{"compound": "orthorhombic niobium vanadium oxide (NbVO4)", "space_group": "Cmcm, no. 63", "method": "PBEsol", "magnetic moment [μB/atom]": 0.33}
{"compound": "trigonal PdNi intermetallic", "space_group": "P3m1, no. 156", "system": "(11-20) face, 7.9 Å thick", "method": "r2SCAN", "magnetic moment [μB/atom]": 0.56}
{"compound": "IrNi6Ag", "space_group": "Fmmm", "method": "BEEF-vdW", "magnetic moment [μB/atom]": 0.55}
{"compound": "tetragonal FePt2 intermetallic", "space_group": "I4/mmm, no. 139", "system": "(001) face, 22.6 Å thick", "method": "PBEsol", "magnetic moment [μB/atom]": 1.21}
{"compound": "V2MnSn2Si4", "space_group": "C2", "method": "r2SCAN", "magnetic moment [μB/atom]": 0.12}
{"compound": "orthorhombic Rh21Ni2Pt intermetallic", "space_group": "Immm, no. 71", "method": "PBEsol", "magnetic moment [μB/atom]": 0.13}
{"compound": "monoclinic sodium manganese oxide (NaMn3O6)", "space_group": "C2/m, no. 12", "method": "PBEsol+SOC", "magnetic moment [μB/atom]": 0.80}
{"compound": "tetragonal NdSbTe", "space_group": "P4/nmm, no. 129", "system": "(001) face, 9.2 Å thick", "method": "PBEsol", "magnetic moment [μB/atom]": 1.00}
{"compound": "Co7Pt", "space_group": "Fm-3m", "method": "OFR2", "magnetic moment [μB/atom]": 1.51}
{"compound": "tetragonal MnCoGa intermetallic", "space_group": "I4mm, no. 107", "system": "(100) face, 4.4 Å thick", "method": "PBEsol", "magnetic moment [μB/atom]": 1.53}
{"compound": "cubic HfFeIrGa intermetallic", "space_group": "F-43m, no. 216", "system": "(110) face, 8.7 Å thick", "method": "HSE03", "magnetic moment [μB/atom]": 0.60}
{"compound": "hexagonal tantalum molybdenum chromium nitride (Ta2MoCrN4)", "space_group": "P-6m2, no. 187", "system": "(11-20) face, 5.7 Å thick", "method": "HSE06", "magnetic moment [μB/atom]": 0.48}
{"compound": "MnPd4", "space_group": "I4/m", "system": "(001) surface, 7.8 Å film", "method": "r2SCAN", "remark": "not the ground state", "magnetic moment [μB/atom]": 1.05}
{"compound": "hexagonal Ru2Co intermetallic", "space_group": "P-6m2, no. 187", "method": "HSE06", "magnetic moment [μB/atom]": 0.91}
{"compound": "tetragonal barium titanium nickel arsenide (BaTiNiAs2)", "space_group": "I-4m2, no. 119", "system": "(100) face, 6.0 Å thick", "method": "vdW-DF-cx", "magnetic moment [μB/atom]": 0.17}
{"compound": "trigonal Co3AuSn2 intermetallic", "space_group": "P-3m1, no. 164", "system": "(10-10) face, 3.7 Å thick", "method": "LDA", "magnetic moment [μB/atom]": 0.76}
{"compound": "rhombohedral Co2Al3 intermetallic", "space_group": "R-3m, no. 166", "system": "(10-11) face, 7.1 Å thick", "method": "HSE06", "magnetic moment [μB/atom]": 0.62}
{"compound": "Mg3La2Co2", "space_group": "C2/m", "system": "(100) surface, 9.9 Å film", "method": "r2SCAN", "magnetic moment [μB/atom]": 0.17}
{"compound": "CrRh3", "space_group": "I4/mmm", "system": "(100) surface, 3.7 Å film", "method": "PBEsol", "magnetic moment [μB/atom]": 0.17}
{"compound": "rhombohedral francium chromium selenide (FrCrSe2)", "space_group": "R-3m, no. 166", "system": "(11-20) face, 3.9 Å thick", "method": "r2SCAN+SOC", "magnetic moment [μB/atom]": 0.75}
{"compound": "tetragonal barium vanadium oxide (Ba2VO4)", "space_group": "I4/mmm, no. 139", "system": "(001) face, 19.9 Å thick", "method": "MS0", "magnetic moment [μB/atom]": 0.14}
{"compound": "tetragonal PuOF", "space_group": "P4/nmm, no. 129", "method": "PBEsol+U", "magnetic moment [μB/atom]": 1.67}
{"compound": "Pd3NiCu2", "space_group": "P4/mmm", "system": "(110) surface, 8.3 Å film", "method": "PBEsol", "magnetic moment [μB/atom]": 0.23}
{"compound": "vanadium cobalt arsenide (VCoAs)", "system": "slab cut parallel to the (110) plane, thickness: approx. 8 Å, indexing: ordered cell, substitution: Fe for outermost Co", "method": "PBEsol", "magnetic moment [μB/atom]": 0.14}
{"compound": "Ba3Ga2", "system": "(110) film, about 12 Å thick, with Eu for the outermost Ba", "method": "r2SCAN", "magnetic moment [μB/atom]": 0.81}
{"compound": "orthorhombic Rb2VCl3F", "space_group": "Immm, no. 71", "system": "(100) face, 8.4 Å thick", "method": "HISS", "remark": "not the ground state", "magnetic moment [μB/atom]": 0.43}
{"compound": "monoclinic Ca2GdYLi4Pb4", "space_group": "C2/m, no. 12", "method": "vdW-DF2", "magnetic moment [μB/atom]": 0.58}
{"compound": "hexagonal CeRhPb intermetallic", "space_group": "P-62m, no. 189", "method": "r2SCAN", "magnetic moment [μB/atom]": 0.25}
{"compound": "trigonal nickel silver gold carbide (Ni9Ag2AuC3)", "space_group": "P-3m1, no. 164", "method": "optPBE-vdW", "magnetic moment [μB/atom]": 0.13}
{"compound": "ilmenite-type NaMnCl3", "system": "(10-11) face, 21.6 Å thick", "method": "PBEsol", "magnetic moment [μB/atom]": 1.00}
{"compound": "tetragonal Pu2Ni2In intermetallic", "space_group": "P4/mbm, no. 127", "method": "v2-sregTM", "remark": "not the ground state", "magnetic moment [μB/atom]": 2.02}
{"compound": "cubic cesium cadmium nickel fluoride (Cs2CdNiF6)", "space_group": "Fm-3m, no. 225", "method": "PBEsol+U+SOC", "remark": "not the ground state", "magnetic moment [μB/atom]": 0.20}